With PBE, we obtain for Ge7Si in R3 (remark: doubtful) an electronic density of states near the Fermi level (within about 0.4 eV) of 0.177 states/eV per atom.